DFT results

Within transition-state theory with Eckart tunneling on ωB97M-V//ωB97X-D3(BJ), the gas-phase reaction of TaCl₅ with (CH₃)₃CNH₂ to form Ta((CH₃)₃CNH)Cl₄ by proton transfer and HCl elimination (remark: this method missed its lab check on rates) is found to have a log₁₀ of the second-order rate constant (cm³ molecule⁻¹ s⁻¹) in the infinite-pressure limit at 100 °C of -19.4, a log₁₀ of the second-order rate constant (cm³ molecule⁻¹ s⁻¹) in the infinite-pressure limit at 200 °C of -18.5, a log₁₀ of the second-order rate constant (cm³ molecule⁻¹ s⁻¹) in the infinite-pressure limit at 300 °C of -17.9 and a log₁₀ of the second-order rate constant (cm³ molecule⁻¹ s⁻¹) in the infinite-pressure limit at 400 °C of -17.4.
the gas-phase dissociative ionization e⁻ + Ru(CO)3(NMe3) → Ru(CO)2(NMe3) + CO⁺ + 2 e⁻ was studied in r2SCAN-D4//ωB97X-D3(BJ) (remark: not checked against measurements), where its thermochemical reaction threshold ΔE(0 K) equals 15.76 eV.
Within r2SCAN, cubic AlRu [Pm-3m, No. 221] (shear plane (110), shear direction [001], remaining stresses zero) (remark: this method missed its lab check; run without spin, though a magnetic state lies lower at the highest stress; in r2SCAN an instability sets in before the peak) is found to have an ideal shear strength τ_max (first peak of true stress vs. strain) of 18.7 GPa and a ratio of ideal shear strength to shear modulus of 0.140.
Within r2SCAN + T-matrix and Boltzmann transport, a magnesium substitutional on zirconium (Mg_Zr) in monoclinic ZrO₂ (q = -2, without phonon-carrier scattering, orientational average) (remark: this method missed its lab check on dopants that give free carriers; the defect's scattering is probably a little low; the host's anharmonic force constants fit less well than usual) is found to have a critical defect concentration for a 10% drop in κL at 300 K of 6.4e+19 cm^-3 and a critical defect concentration for a 50% drop in κL at 300 K of 9.7e+20 cm^-3.
Within r2SCAN on r2SCAN+rVV10 geometries, a Cl atom (bonded to Hf) of intact adsorbed HfCl4 on bare monoclinic HfO2(-111) (coverage 0.76 per nm²) (remark: partly dissociated, with a bond stretched by over 18%) is found to have a Bader atomic charge q(Cl) in the electronic ground state of -0.61 e, a q_Bader(Cl) with the core hole (hole charge included) of 0.11 e and an extra electrons in the adsorbate's Bader volumes with the core hole relative to the ground state (overestimate of charge transfer) of 0.25.
A nitrogen substitutional on oxygen (N_O) in alpha-quartz SiO₂ [P3₂21, No. 154] (charge -1, C1 symmetry, local vibrational mode: the only one, an asymmetric Si-N-Si stretch) was studied in HSE06 at r2SCAN's lattice (remark: its lab check passed, but had no case like this), where its mode frequency (harmonic) equals 1336 1/cm.
Within DD-r2SCAN, a manganese substitutional on hafnium (Mn_Hf) in monoclinic ZrHfO₄ [Pc, No. 7] (spin-polarized, total moment 2 μB at charge state +1 and 3 μB at charge state 0) (remark: the spin is unsure; may be a broken-symmetry spin state; such values missed their lab check) is found to have a vertical emission energy for recombination of a conduction band electron with the defect in charge state +1 of 3.83 eV and a vertical defect-to-conduction-band transition energy, initial charge 0 of 6.22 eV.
Within HISS, a Si DB backed by three C atoms near the 4H-SiC(0001)/Al₂O₃ interface (0.8 Å into the 4H-SiC from interface 1, the Si face, (0001), of 4H-SiC against Al2O3, total charge 0, reaction: Si-H → bare Si + H in a nearby bond) (remark: one path at one site in one model; the bonds that change differ from those named; the same calculation in HSE06 missed its lab check) is found to have a forward reaction barrier of 4.44 eV, an energy of the transition state relative to the final state of 0.40 eV and an energy of reaction (final minus initial state) of 4.03 eV.